Computed values

the reaction Me-amd* → CH3NC(CH3)NCH2* + H* on Ru(10-15), Me-amd: N,N'-dimethylacetamidinate by RPBE//rev-vdW-DF2 (remark: not checked against measurements) → surface reaction energy ΔE, each adsorbate in its own cell -0.09 eV
Al(CH₃)Cl* fragmentation step giving AlCl* + CH₃* on an Mo(110) slab by optB88-vdW//rev-vdW-DF2 (remark: this method puts whole depositions too far uphill; a pose with a barely broken bond is lower) → surface reaction energy ΔE, each adsorbate in its own cell -0.63 eV